formula & symmetry & case & functional & remark & calculated band gap [eV] & experiment \\
\hline
PdIrSi$_2$ & P2$_1$/m & (001) surface, 12.1 Å thin film & HSE06 & - & 0.00 & - \\
Hf$_4$ZnMgO$_{10}$ & Amm2 & - & PBE0@PBE & - & 6.94 & - \\
Zn$_2$AuLa & Cmcm & (001) surface, 13.5 Å thin film & HSE06 & - & 0.00 & - \\
MnSn2O2Cl2 & C2/m & sheet, 1 layer & HSE06 & not the ground state & 3.14 & - \\
MnTl$_2$Cl$_2$Br$_4$ & I4/mmm & (101) surface, 11.4 Å thin film & HISS & - & 1.38 & - \\
beta-Mg$_2$Si & - & (111) surface, 7.3 Å thin film & HSE06@PBE & - & 1.20 & bulk Mg2Si (cubic, Fm-3m): band gap 0.77 eV \\
ZrPS & P4/nmm & (100) surface, 3.6 Å thin film & HSE06 & - & 0.00 & - \\
PtSbSe & P3m1 & (11$\bar{2}$0) surface, 3.9 Å thin film & HSE06 & - & 0.00 & - \\
Ruddlesden-Popper Cd$_2$Rb$_3$Cl$_7$ & - & - & HISS+SOC & - & 4.53 & - \\
CuBiSF2 & Cmcm & (110) surface, 7.3 Å film & HISS+SOC & - & 3.66 & - \\
Sc$_8$Si & I4/mmm & - & rVV10 & - & 0.00 & - \\
NbHfBa$_2$O$_6$ & Fm$\bar{3}$m & - & HSE06 & - & 0.00 & - \\
AlAu$_6$Ag$_2$ & Immm & - & r²SCAN & - & 0.00 & - \\
InRbPo & Cmcm & (001) surface, 13.8 Å thin film & HSEsol & - & 0.64 & - \\
TiZn6 & R-3m & (0001) surface, 6.9 Å film & HSE06 & - & 0.00 & - \\
Al$_2$IrTi & I$\bar{4}$m2 & (100) surface, 7.8 Å thin film & HSE06 & - & 0.00 & - \\